Q: What does transition-state theory with Eckart tunneling on PBE0-D3(BJ)//ωB97X-D3(BJ) give for the gas-phase reaction Hf(CH3)2Cp2 + B(OH)(OSiH3)2 → Hf(OB(OSiH3)2)(CH3)Cp2 + CH4 (second reactant: a molecular model of boron's hydroxyl; surface modeled: silica) (remark: not checked against measurements)?
A: The log10 of the rate constant in cm³ molecule⁻¹ s⁻¹ (100 °C, high-pressure limit) is -20.4, the log10 of the rate constant in cm³ molecule⁻¹ s⁻¹ (200 °C, high-pressure limit) is -19.8, the log10 of the rate constant in cm³ molecule⁻¹ s⁻¹ (300 °C, high-pressure limit) is -19.4 and the log10 of the rate constant in cm³ molecule⁻¹ s⁻¹ (400 °C, high-pressure limit) is -19.1.

Q: What does transition-state theory with Eckart tunneling on PBE0-D3(BJ)//ωB97X-D3(BJ) give for the gas-phase ligand exchange SiBr4 + Al(CH3)3 → SiBr3CH3 + Al(CH3)2Br (remark: not checked against measurements)?
A: The log10 of the rate constant in cm³ molecule⁻¹ s⁻¹ (100 °C, high-pressure limit) is -25.0, the log10 of the rate constant in cm³ molecule⁻¹ s⁻¹ (200 °C, high-pressure limit) is -22.9, the log10 of the rate constant in cm³ molecule⁻¹ s⁻¹ (300 °C, high-pressure limit) is -21.4 and the log10 of the rate constant in cm³ molecule⁻¹ s⁻¹ (400 °C, high-pressure limit) is -20.4.

Q: What does transition-state theory with Eckart tunneling on r²SCAN-D4//ωB97X-D3(BJ) give for the gas-phase reaction of Co(CO)$_3$ with Si$_2$H$_6$ giving the oxidative-addition product Co(SiH$_3$)$_2$(CO)$_3$ (remark: the same calculation in ωB97M-V missed its lab check on rates; overstated, as the saddle lies below the reactants; may be far slower at low pressure)?
A: The log10 of the rate constant in cm³ molecule⁻¹ s⁻¹ (100 °C, high-pressure limit) is -9.5, the log10 of the rate constant in cm³ molecule⁻¹ s⁻¹ (200 °C, high-pressure limit) is -9.8, the log10 of the rate constant in cm³ molecule⁻¹ s⁻¹ (300 °C, high-pressure limit) is -10.4 and the log10 of the rate constant in cm³ molecule⁻¹ s⁻¹ (400 °C, high-pressure limit) is -10.9.

Q: What does transition-state theory with Eckart tunneling on PBE0-D3(BJ)//ωB97X-D3(BJ) give for the bimolecular gas-phase exchange RuCl4 + BH3 → RuHCl3 + BH2Cl (remark: not checked against measurements; in ωB97M-V at 300 °C it's limited by collisions, so only an upper bound; a ground state's spin is unsure; overstated, as the saddle lies below the reactants)?
A: The log10 of the rate constant in cm³ molecule⁻¹ s⁻¹ (100 °C, high-pressure limit) is -9.2, the log10 of the rate constant in cm³ molecule⁻¹ s⁻¹ (200 °C, high-pressure limit) is -9.2, the log10 of the rate constant in cm³ molecule⁻¹ s⁻¹ (300 °C, high-pressure limit) is -9.1 and the log10 of the rate constant in cm³ molecule⁻¹ s⁻¹ (400 °C, high-pressure limit) is -9.1.

Task: estimate the transition-state theory with Eckart tunneling on ωB97M-V//ωB97X-D3(BJ) result for the gas-phase reaction SiCl3(CH2CH2CH3) + Si(NH2)(OSiH3)3 → SiCl2(NH2)(CH2CH2CH3) + SiCl(OSiH3)3 (second reactant: a molecular model of an amino group on oxide; surface modeled: silicon oxynitride) (remark: not checked against measurements; another path may be far faster).
Answer: log10 of the rate constant in cm³ molecule⁻¹ s⁻¹ (100 °C, high-pressure limit) -25.1, log10 of the rate constant in cm³ molecule⁻¹ s⁻¹ (200 °C, high-pressure limit) -23.7, log10 of the rate constant in cm³ molecule⁻¹ s⁻¹ (300 °C, high-pressure limit) -22.8 and log10 of the rate constant in cm³ molecule⁻¹ s⁻¹ (400 °C, high-pressure limit) -22.2

Q: What does transition-state theory with Eckart tunneling on r²SCAN-D4//ωB97X-D3(BJ) give for the gas-phase reaction CH3CH2SH + Si(OCH3)(OSiH3)3 → Si(OH)(OSiH3)3 + CH3CH2SCH3 (second reactant: a molecular model of a methoxy group; surface modeled: silica) (remark: not checked against measurements)?
A: The log10 of the rate constant in cm³ molecule⁻¹ s⁻¹ (100 °C, high-pressure limit) is -50.7, the log10 of the rate constant in cm³ molecule⁻¹ s⁻¹ (200 °C, high-pressure limit) is -43.4, the log10 of the rate constant in cm³ molecule⁻¹ s⁻¹ (300 °C, high-pressure limit) is -38.6 and the log10 of the rate constant in cm³ molecule⁻¹ s⁻¹ (400 °C, high-pressure limit) is -35.2.

Q: What does transition-state theory with Eckart tunneling on r²SCAN-D4//ωB97X-D3(BJ) give for the gas-phase abstraction Pt(CH3)2(cod) + CH3 → Pt(cyclo[CH2CH2CHCHCH2CHCHCH])(CH3)2 + CH4 (cod: 1,5-cyclooctadiene) (remark: not checked against measurements)?
A: The log10 of the rate constant in cm³ molecule⁻¹ s⁻¹ (100 °C, high-pressure limit) is -14.7, the log10 of the rate constant in cm³ molecule⁻¹ s⁻¹ (200 °C, high-pressure limit) is -14.4, the log10 of the rate constant in cm³ molecule⁻¹ s⁻¹ (300 °C, high-pressure limit) is -14.2 and the log10 of the rate constant in cm³ molecule⁻¹ s⁻¹ (400 °C, high-pressure limit) is -13.9.

Task: estimate the transition-state theory with Eckart tunneling on PBE0-D3(BJ)//ωB97X-D3(BJ) result for the gas-phase conversion of WCl$_5$ to W(CH$_3$O)Cl$_4$ via protonolysis by CH$_3$OH with release of HCl (remark: the same calculation in ωB97M-V missed its lab check on rates; overstated, as the saddle lies below the reactants; strong spin-orbit coupling is left out).
Answer: log10 of the rate constant in cm³ molecule⁻¹ s⁻¹ (100 °C, high-pressure limit) -12.9, log10 of the rate constant in cm³ molecule⁻¹ s⁻¹ (200 °C, high-pressure limit) -13.1, log10 of the rate constant in cm³ molecule⁻¹ s⁻¹ (300 °C, high-pressure limit) -13.2 and log10 of the rate constant in cm³ molecule⁻¹ s⁻¹ (400 °C, high-pressure limit) -13.2

Q: What does transition-state theory with Eckart tunneling on PBE0-D3(BJ)//ωB97X-D3(BJ) give for the gas-phase reaction SiCl3(CH2CH2CH3) + cyclo[CH2SiH2CH2SiH2] → SiCl2(CH2CH2CH3)(CH2SiH2CH2SiH2Cl) (second reactant: a molecular model of a carbosilane ring of two Si; surface modeled: a low-k organosilicate) (remark: not checked against measurements)?
A: The log10 of the rate constant in cm³ molecule⁻¹ s⁻¹ (100 °C, high-pressure limit) is -39.8, the log10 of the rate constant in cm³ molecule⁻¹ s⁻¹ (200 °C, high-pressure limit) is -34.8, the log10 of the rate constant in cm³ molecule⁻¹ s⁻¹ (300 °C, high-pressure limit) is -31.5 and the log10 of the rate constant in cm³ molecule⁻¹ s⁻¹ (400 °C, high-pressure limit) is -29.1.

Q: What does transition-state theory with Eckart tunneling on r²SCAN-D4//ωB97X-D3(BJ) give for the gas-phase reaction of RhCl(CO)$_2$ with CH$_3$CH$_2$I giving the oxidative-addition product Rh(C$_2$H$_5$)ClI(CO)$_2$ (remark: the same calculation in ωB97M-V missed its lab check on rates; may be far slower at low pressure; backside and radical paths weren't searched)?
A: The log10 of the rate constant in cm³ molecule⁻¹ s⁻¹ (100 °C, high-pressure limit) is -14.3, the log10 of the rate constant in cm³ molecule⁻¹ s⁻¹ (200 °C, high-pressure limit) is -14.5, the log10 of the rate constant in cm³ molecule⁻¹ s⁻¹ (300 °C, high-pressure limit) is -14.6 and the log10 of the rate constant in cm³ molecule⁻¹ s⁻¹ (400 °C, high-pressure limit) is -14.7.

Task: estimate the transition-state theory with Eckart tunneling on r²SCAN-D4//ωB97X-D3(BJ) result for the gas-phase protolysis Ru(C2H5)Cp(CO)2 + CH3OH → Ru(CH3O)Cp(CO)2 + C2H6 (remark: the same calculation in ωB97M-V missed its lab check on rates).
Answer: log10 of the rate constant in cm³ molecule⁻¹ s⁻¹ (100 °C, high-pressure limit) -39.5, log10 of the rate constant in cm³ molecule⁻¹ s⁻¹ (200 °C, high-pressure limit) -34.3, log10 of the rate constant in cm³ molecule⁻¹ s⁻¹ (300 °C, high-pressure limit) -30.8 and log10 of the rate constant in cm³ molecule⁻¹ s⁻¹ (400 °C, high-pressure limit) -28.4

Q: What does transition-state theory with Eckart tunneling on PW6B95-D3(BJ)//ωB97X-D3(BJ) give for MoO$_2$Cl$_2$ + SiF$_2$ → MoO$_2$(SiClF$_2$)Cl (insertion, gas phase) (remark: the same calculation in ωB97M-V missed its lab check on rates; a lower saddle may exist; may be far slower at low pressure)?
A: The log10 of the rate constant in cm³ molecule⁻¹ s⁻¹ (100 °C, high-pressure limit) is -14.7, the log10 of the rate constant in cm³ molecule⁻¹ s⁻¹ (200 °C, high-pressure limit) is -14.7, the log10 of the rate constant in cm³ molecule⁻¹ s⁻¹ (300 °C, high-pressure limit) is -14.7 and the log10 of the rate constant in cm³ molecule⁻¹ s⁻¹ (400 °C, high-pressure limit) is -14.6.

Task: estimate the transition-state theory with Eckart tunneling on r²SCAN-D4//ωB97X-D3(BJ) result for the bimolecular oxidative-addition reaction between RhCl(PF3)2(g) and N2H4(g) producing Rh(NH2)2Cl(PF3)2(g) (remark: the same calculation in ωB97M-V missed its lab check on rates; spin-contaminated; needs a change of spin, so may be far slower; may be far slower at low pressure; the pair may be trapped as a complex).
Answer: log10 of the rate constant in cm³ molecule⁻¹ s⁻¹ (100 °C, singlet path, high-pressure limit) -16.5, log10 of the rate constant in cm³ molecule⁻¹ s⁻¹ (200 °C, singlet path, high-pressure limit) -16.1, log10 of the rate constant in cm³ molecule⁻¹ s⁻¹ (300 °C, singlet path, high-pressure limit) -15.8 and log10 of the rate constant in cm³ molecule⁻¹ s⁻¹ (400 °C, singlet path, high-pressure limit) -15.6

Q: What does transition-state theory with Eckart tunneling on PBE0-D3(BJ)//ωB97X-D3(BJ) give for the reaction of AlH(CH$_3$)$_2$ with Si$_2$Cl$_6$ to form AlH(SiCl$_3$)(CH$_3$) and SiCl$_3$CH$_3$ in the gas phase (remark: not checked against measurements)?
A: The log10 of the rate constant in cm³ molecule⁻¹ s⁻¹ (100 °C, high-pressure limit) is -27.8, the log10 of the rate constant in cm³ molecule⁻¹ s⁻¹ (200 °C, high-pressure limit) is -25.2, the log10 of the rate constant in cm³ molecule⁻¹ s⁻¹ (300 °C, high-pressure limit) is -23.5 and the log10 of the rate constant in cm³ molecule⁻¹ s⁻¹ (400 °C, high-pressure limit) is -22.3.

Q: What does transition-state theory with Eckart tunneling on PW6B95-D3(BJ)//ωB97X-D3(BJ) give for the gas-phase silylation CuCl + SiHCl3 → Cu(SiCl3) + HCl (remark: not checked against measurements)?
A: The log10 of the rate constant in cm³ molecule⁻¹ s⁻¹ (100 °C, high-pressure limit) is -24.4, the log10 of the rate constant in cm³ molecule⁻¹ s⁻¹ (200 °C, high-pressure limit) is -21.9, the log10 of the rate constant in cm³ molecule⁻¹ s⁻¹ (300 °C, high-pressure limit) is -20.3 and the log10 of the rate constant in cm³ molecule⁻¹ s⁻¹ (400 °C, high-pressure limit) is -19.1.

Q: What does transition-state theory with Eckart tunneling on r²SCAN-D4//ωB97X-D3(BJ) (ωB97X-V for some structures) give for the gas-phase reaction MoOF4 + SiH3OH → Mo(OSiH3)(OH)F4 (second reactant: a molecular model of a lone silanol, in its smallest model; surface modeled: silica) (remark: not checked against measurements)?
A: The log10 of the rate constant in cm³ molecule⁻¹ s⁻¹ (100 °C, high-pressure limit) is -23.4, the log10 of the rate constant in cm³ molecule⁻¹ s⁻¹ (200 °C, high-pressure limit) is -21.7, the log10 of the rate constant in cm³ molecule⁻¹ s⁻¹ (300 °C, high-pressure limit) is -20.5 and the log10 of the rate constant in cm³ molecule⁻¹ s⁻¹ (400 °C, high-pressure limit) is -19.6.

Task: estimate the transition-state theory with Eckart tunneling on r²SCAN-D4//ωB97X-D3(BJ) result for the gas-phase ligand exchange Pt(CH3)2(cod) + BH3 → PtH(CH3)(cod) + BH2CH3 (cod: 1,5-cyclooctadiene) (remark: not checked against measurements; overstated, as the saddle lies below the reactants).
Answer: log10 of the rate constant in cm³ molecule⁻¹ s⁻¹ (100 °C, high-pressure limit) -11.7, log10 of the rate constant in cm³ molecule⁻¹ s⁻¹ (200 °C, high-pressure limit) -12.1, log10 of the rate constant in cm³ molecule⁻¹ s⁻¹ (300 °C, high-pressure limit) -12.4 and log10 of the rate constant in cm³ molecule⁻¹ s⁻¹ (400 °C, high-pressure limit) -12.5

Q: What does transition-state theory with Eckart tunneling on PW6B95-D3(BJ)//ωB97X-D3(BJ) give for the gas-phase conversion of NbF$_5$ to Nb(NH$_2$NH)F$_4$ via protonolysis by N$_2$H$_4$ with release of HF (remark: the same calculation in ωB97M-V missed its lab check on rates; the pair may be trapped as a complex)?
A: The log10 of the rate constant in cm³ molecule⁻¹ s⁻¹ (100 °C, high-pressure limit) is -16.6, the log10 of the rate constant in cm³ molecule⁻¹ s⁻¹ (200 °C, high-pressure limit) is -16.2, the log10 of the rate constant in cm³ molecule⁻¹ s⁻¹ (300 °C, high-pressure limit) is -15.9 and the log10 of the rate constant in cm³ molecule⁻¹ s⁻¹ (400 °C, high-pressure limit) is -15.7.

Q: What does transition-state theory with Eckart tunneling on PW6B95-D3(BJ)//ωB97X-D3(BJ) give for the gas-phase reaction HfCpCl3 + Si(NH2)3 → HfCpCl2 + SiCl(NH2)3 (second reactant: a molecular model of a K centre, which is a threefold Si with an unpaired electron; surface modeled: silicon nitride) (remark: not checked against measurements; another of the model's groups binds in the highest saddle, which may lie too low; a far lower saddle may exist; overstated, as the saddle lies below the reactants; strong spin-orbit coupling is left out)?
A: The log10 of the rate constant in cm³ molecule⁻¹ s⁻¹ (100 °C, high-pressure limit) is -15.3, the log10 of the rate constant in cm³ molecule⁻¹ s⁻¹ (200 °C, high-pressure limit) is -15.7, the log10 of the rate constant in cm³ molecule⁻¹ s⁻¹ (300 °C, high-pressure limit) is -15.9 and the log10 of the rate constant in cm³ molecule⁻¹ s⁻¹ (400 °C, high-pressure limit) is -16.0.

Task: estimate the transition-state theory with Eckart tunneling on PBE0-D3(BJ)//ωB97X-D3(BJ) result for the gas-phase reaction Si(CH3)2(N(CH3)2)2 + SiH(OSiH3)3 → SiH(CH3)2(N(CH3)2) + Si(OSiH3)3(N(CH3)2) (second reactant: a molecular model of a hydride; surface modeled: silica) (remark: not checked against measurements).
Answer: log10 of the rate constant in cm³ molecule⁻¹ s⁻¹ (100 °C, high-pressure limit) -30.7, log10 of the rate constant in cm³ molecule⁻¹ s⁻¹ (200 °C, high-pressure limit) -27.9, log10 of the rate constant in cm³ molecule⁻¹ s⁻¹ (300 °C, high-pressure limit) -26.0 and log10 of the rate constant in cm³ molecule⁻¹ s⁻¹ (400 °C, high-pressure limit) -24.7

Task: estimate the transition-state theory with Eckart tunneling on CCSD(T)//ωB97X-D3(BJ) result for SiCl$_4$ + SiCl$_2$ → Si$_2$Cl$_6$ (insertion, gas phase) (remark: the same calculation in ωB97M-V missed its lab check on rates; may be far slower at low pressure).
Answer: log10 of the rate constant in cm³ molecule⁻¹ s⁻¹ (100 °C, high-pressure limit) -23.5, log10 of the rate constant in cm³ molecule⁻¹ s⁻¹ (200 °C, high-pressure limit) -21.6, log10 of the rate constant in cm³ molecule⁻¹ s⁻¹ (300 °C, high-pressure limit) -20.4 and log10 of the rate constant in cm³ molecule⁻¹ s⁻¹ (400 °C, high-pressure limit) -19.5

Task: estimate the transition-state theory with Eckart tunneling on PBE0-D3(BJ)//ωB97X-D3(BJ) result for the gas-phase oxidative addition CoCp(CO) + CH3OH → CoH(CH3O)Cp(CO) (remark: the same calculation in ωB97M-V missed its lab check on rates; needs a change of spin, so may be far slower; may be far slower at low pressure).
Answer: log10 of the rate constant in cm³ molecule⁻¹ s⁻¹ (100 °C, singlet path, high-pressure limit) -30.1, log10 of the rate constant in cm³ molecule⁻¹ s⁻¹ (200 °C, singlet path, high-pressure limit) -27.0, log10 of the rate constant in cm³ molecule⁻¹ s⁻¹ (300 °C, singlet path, high-pressure limit) -25.0 and log10 of the rate constant in cm³ molecule⁻¹ s⁻¹ (400 °C, singlet path, high-pressure limit) -23.5

Task: estimate the transition-state theory with Eckart tunneling on PW6B95-D3(BJ)//ωB97X-D3(BJ) result for the gas-phase oxidative addition Ru(tmm)(CO)2 + CH3CH2I → Ru(C2H5)(tmm)I(CO)2 (tmm: trimethylenemethane) (remark: the same calculation in ωB97M-V missed its lab check on rates; may be far slower at low pressure; backside and radical paths weren't searched).
Answer: log10 of the rate constant in cm³ molecule⁻¹ s⁻¹ (100 °C, high-pressure limit) -23.2, log10 of the rate constant in cm³ molecule⁻¹ s⁻¹ (200 °C, high-pressure limit) -21.5, log10 of the rate constant in cm³ molecule⁻¹ s⁻¹ (300 °C, high-pressure limit) -20.4 and log10 of the rate constant in cm³ molecule⁻¹ s⁻¹ (400 °C, high-pressure limit) -19.6

Task: estimate the transition-state theory with Eckart tunneling on r²SCAN-D4//ωB97X-D3(BJ) result for the gas-phase insertion Si(CH3)3(N(CH3)2) + SiF2 → CH3N(CH3)Si(CH3)2SiF2CH3 (remark: the same calculation in ωB97M-V missed its lab check on rates; may be far slower at low pressure).
Answer: log10 of the rate constant in cm³ molecule⁻¹ s⁻¹ (100 °C, high-pressure limit) -29.0, log10 of the rate constant in cm³ molecule⁻¹ s⁻¹ (200 °C, high-pressure limit) -26.3, log10 of the rate constant in cm³ molecule⁻¹ s⁻¹ (300 °C, high-pressure limit) -24.4 and log10 of the rate constant in cm³ molecule⁻¹ s⁻¹ (400 °C, high-pressure limit) -23.2

Q: What does transition-state theory with Eckart tunneling on PBE0-D3(BJ)//ωB97X-D3(BJ) give for the exchange reaction SiBr$_4$(g) + AlH(CH$_3$)$_2$(g) → SiHBr$_3$(g) + Al(CH$_3$)$_2$Br(g) (remark: not checked against measurements; overstated, as the saddle lies below the reactants)?
A: The log10 of the rate constant in cm³ molecule⁻¹ s⁻¹ (100 °C, high-pressure limit) is -13.6, the log10 of the rate constant in cm³ molecule⁻¹ s⁻¹ (200 °C, high-pressure limit) is -13.9, the log10 of the rate constant in cm³ molecule⁻¹ s⁻¹ (300 °C, high-pressure limit) is -14.0 and the log10 of the rate constant in cm³ molecule⁻¹ s⁻¹ (400 °C, high-pressure limit) is -14.1.

Q: What does transition-state theory with Eckart tunneling on CCSD(T)//ωB97X-D3(BJ) give for WOF$_4$ + SiCl$_2$ → WO(SiCl$_2$F)F$_3$ (insertion, gas phase) (remark: the same calculation in ωB97M-V missed its lab check on rates; overstated, as the saddle lies below the reactants; may be far slower at low pressure; its basis overbinds saddles with such heavy atoms, so the barrier is probably too low)?
A: The log10 of the rate constant in cm³ molecule⁻¹ s⁻¹ (100 °C, high-pressure limit) is -13.3, the log10 of the rate constant in cm³ molecule⁻¹ s⁻¹ (200 °C, high-pressure limit) is -13.6, the log10 of the rate constant in cm³ molecule⁻¹ s⁻¹ (300 °C, high-pressure limit) is -13.8 and the log10 of the rate constant in cm³ molecule⁻¹ s⁻¹ (400 °C, high-pressure limit) is -13.9.

Q: What does transition-state theory with Eckart tunneling on CCSD(T)//ωB97X-D3(BJ) give for the gas-phase abstraction reaction of O atoms with SiHCl$_3$ to give SiCl$_3$ and OH (remark: this method's rates of abstraction were about tenfold off measurements)?
A: The log10 of the rate constant in cm³ molecule⁻¹ s⁻¹ (100 °C, high-pressure limit) is -14.5, the log10 of the rate constant in cm³ molecule⁻¹ s⁻¹ (200 °C, high-pressure limit) is -13.8, the log10 of the rate constant in cm³ molecule⁻¹ s⁻¹ (300 °C, high-pressure limit) is -13.3 and the log10 of the rate constant in cm³ molecule⁻¹ s⁻¹ (400 °C, high-pressure limit) is -13.0.

Task: estimate the transition-state theory with Eckart tunneling on PBE0-D3(BJ)//ωB97X-D3(BJ) result for the gas-phase reaction Ru(cyclo[CHCHCHCHN])(EtCp) + Si(OH)(NH2)3 → Ru(cyclo[CHCHCHCHN])(OSi(NH2)3) + EtCpH (second reactant: a molecular model of a silanol on nitride; surface modeled: silicon nitride; EtCpH: 1-ethylcyclopentadiene) (remark: not checked against measurements; another of the model's groups binds in the highest saddle, which may lie too low; part of the path wasn't followed, so the barrier may be higher).
Answer: log10 of the rate constant in cm³ molecule⁻¹ s⁻¹ (100 °C, high-pressure limit) -39.1, log10 of the rate constant in cm³ molecule⁻¹ s⁻¹ (200 °C, high-pressure limit) -34.5, log10 of the rate constant in cm³ molecule⁻¹ s⁻¹ (300 °C, high-pressure limit) -31.4 and log10 of the rate constant in cm³ molecule⁻¹ s⁻¹ (400 °C, high-pressure limit) -29.3

Q: What does transition-state theory with Eckart tunneling on r²SCAN-D4//ωB97X-D3(BJ) give for H$_2$O oxidative addition at the (acac)Rh fragment to form (acac)RhH(OH) in the gas phase (acac: acetylacetonate) (remark: the same calculation in ωB97M-V missed its lab check on rates; a ground state's spin is unsure; needs a change of spin, so may be far slower; may be far slower at low pressure)?
A: The log10 of the rate constant in cm³ molecule⁻¹ s⁻¹ (100 °C, singlet path, high-pressure limit) is -9.3, the log10 of the rate constant in cm³ molecule⁻¹ s⁻¹ (200 °C, singlet path, high-pressure limit) is -9.3, the log10 of the rate constant in cm³ molecule⁻¹ s⁻¹ (300 °C, singlet path, high-pressure limit) is -9.7 and the log10 of the rate constant in cm³ molecule⁻¹ s⁻¹ (400 °C, singlet path, high-pressure limit) is -10.2.

Task: estimate the transition-state theory with Eckart tunneling on r²SCAN-D4//ωB97X-D3(BJ) result for the gas-phase reaction Mo(MeCp)(CO)(NO) + B(OH)(OSiH3)2 → MoH(OB(OSiH3)2)(MeCp)(CO)(NO) (second reactant: a molecular model of boron's hydroxyl; surface modeled: silica) (remark: not checked against measurements).
Answer: log10 of the rate constant in cm³ molecule⁻¹ s⁻¹ (100 °C, high-pressure limit) -11.8, log10 of the rate constant in cm³ molecule⁻¹ s⁻¹ (200 °C, high-pressure limit) -12.7, log10 of the rate constant in cm³ molecule⁻¹ s⁻¹ (300 °C, high-pressure limit) -13.3 and log10 of the rate constant in cm³ molecule⁻¹ s⁻¹ (400 °C, high-pressure limit) -13.8

Q: What does transition-state theory with Eckart tunneling on r²SCAN-D4//ωB97X-D3(BJ) (ωB97X-V for some structures) give for the gas-phase ligand exchange MoF6 + AlI3 → MoF5I + AlFI2 (remark: not checked against measurements; overstated, as the saddle lies below the reactants)?
A: The log10 of the rate constant in cm³ molecule⁻¹ s⁻¹ (100 °C, high-pressure limit) is -13.9, the log10 of the rate constant in cm³ molecule⁻¹ s⁻¹ (200 °C, high-pressure limit) is -14.0, the log10 of the rate constant in cm³ molecule⁻¹ s⁻¹ (300 °C, high-pressure limit) is -14.1 and the log10 of the rate constant in cm³ molecule⁻¹ s⁻¹ (400 °C, high-pressure limit) is -14.1.

Task: estimate the transition-state theory with Eckart tunneling on CCSD(T)//ωB97X-D3(BJ) result for the bimolecular gas-phase abstraction step CH$_3$ + TaCl$_5$ → CH$_3$Cl + TaCl$_4$ (remark: not checked against measurements; strong spin-orbit coupling is left out; its basis overbinds saddles with such heavy atoms, so the barrier is probably too low).
Answer: log10 of the rate constant in cm³ molecule⁻¹ s⁻¹ (100 °C, high-pressure limit) -19.3, log10 of the rate constant in cm³ molecule⁻¹ s⁻¹ (200 °C, high-pressure limit) -17.9, log10 of the rate constant in cm³ molecule⁻¹ s⁻¹ (300 °C, high-pressure limit) -16.9 and log10 of the rate constant in cm³ molecule⁻¹ s⁻¹ (400 °C, high-pressure limit) -16.2